With HSEsol, we obtain for Zn2SiO4 in I-42m (at 3 GPa) a calculated band-gap energy of 4.6 eV. When Zn2SiO4 (willemite, R-3) at ambient pressure is measured, the band gap is 5.4 eV.

With HSE06, we obtain for chalcopyrite CuBTe2 a calculated band-gap energy of 1.8 eV.